DFT results

Within r2SCAN+rVV10, Ge1 Lu1 Te3 in P-31m, trigonal is found to have a formation energy per atom of -0.82 eV/atom.
Pd12 Ta1 Zn3 in P4/mmm, tetragonal was studied in r²SCAN, where its formation energy per atom equals -0.39 eV/atom.